{"formula": "Ta2O5", "sg": "Cmmm", "case": "As substituting for Ta, 1 in 12", "xc": "r2SCAN", "remark": "doubtful: it includes the strain energy of another functional's geometry", "ΔE_sub [eV]": 7.28}